Measurements on YAs (Fm-3m) find a = 5.786 Å (NaCl type) and a density of 5.59 g/cm³ (298 K).
Task: estimate the r2SCAN meta-GGA result for B1 yttrium monoarsenide.
Answer: cell length a 5.823 Å, D$_{calc}$ 5.510 g/cm³, mean nearest-neighbour (NN) spacing 2.912 Å and mean separation ⟨d⟩ between arsenic and its 6 closest neighbors 2.912 Å

Q: What does MACE-MPA-0 (machine-learned potential) give for ZnPd$_2$Cu (space group No. 225)?
A: The lowest Γ-point phonon frequency excluding acoustic modes (imaginary reported as negative) is 137.9 cm⁻¹.

Task: estimate the PET-OMAD-S (machine-learned potential) result for Hf$_2$RuPd (space group No. 225).
Answer: modulus of rigidity (Hill average) 37.09 GPa, VRH-averaged elastic modulus E 103.8 GPa, elastic tensor component C$_{11}$ 197.7 GPa, elastic tensor component C$_{12}$ 161.1 GPa, elastic tensor component C$_{44}$ 59.37 GPa and ν$_{VRH}$ 0.400

Task: estimate the r2SCAN meta-GGA result for CN (space group No. 58) (biaxially strained by -4.5% in the (010) plane, cell otherwise fixed).
Answer: lowest Γ-point phonon frequency excluding acoustic modes (imaginary reported as negative) 385.6 cm⁻¹

Q: What does MACE-MPA-0+D3(BJ) (machine-learned potential) give for AuNCO (space group No. 63) (remark: without LO-TO splitting)?
A: The top zone-centre optical mode is 2089 cm⁻¹.

Q: What does LAK give for Ge2Si (space group Imma) (remark: doubtful: it includes the strain energy of another functional's geometry)?
A: The formation enthalpy is 0.03 eV/atom.

Q: What does DFT-LDA give for ordered TiPtSi$_{0.25}$Ge$_{0.75}$ (space group No. 215)?
A: The average volume per atom is 16.7 A^3/atom.

Q: What does mBEEF give for TiSnO$_4$ (space group No. 119)?
A: The average volume per atom is 12.7 A^3/atom.